SrGa4ThN6 (space group Cm) by GGA-PBEsol -> static dielectric constant ε0 17.0
AgCuPa2N4 (space group P-6m2) by HSE -> static dielectric constant ε0 16.7
LiCuGe2Te3 (space group Cm) by HSE -> static dielectric constant ε0 72.1
Ga4Al2P4S3 (space group Pmn21) by r2SCANh -> static dielectric constant ε0 9.1